DFT results

Calculations on Mg3Pt4Cd (space group Fmmm) with r2SCAN yield a volume of 15.9 Å³/atom.

With SevenNet-0 (machine-learned potential), we obtain for Os₄SiGe₃ (space group R3) a volume of 14.5 Å³/atom.

Calculations on Ba₃Ni₂RuIr₃As₆ (space group F222) with PBEsol yield a volume of 20.4 Å³/atom.

Calculations on CoNiRu₂Cu₃ (space group Imm2) with PBEsol yield a volume of 11.7 Å³/atom.